La1 Lu1 O3 (space group P2_1/m) ((100) in-plane biaxial strain of +2.4%) was studied in HSE06@PBE, where its theoretical smallest direct gap equals 5.822 eV. In the lab, unstrained La1 Lu1 O3 (perovskite, Pnma) shows an optical gap of 5.6 eV.